Calculated properties

HfMoP in No. 189, spin polarization neglected / DFT-r2SCAN / heat of formation -1.03 eV atom⁻¹
KMn₂Cl₆ in No. 162 / DFT-PBE / density ρ 2.38 g/cm3 / signed distance to the hull of all other phases (positive above) 2 meV per atom / E_coh 3.20 eV atom⁻¹ / N(E_F) 0.54 per eV per atom
CsCo₄S₄I in No. 65 / DFT-r2SCAN / mean atomic volume 22.6 Å³/atom
Li4Y3Si4 in Immm / DFT-PBE / mean atomic volume 18.3 Å³/atom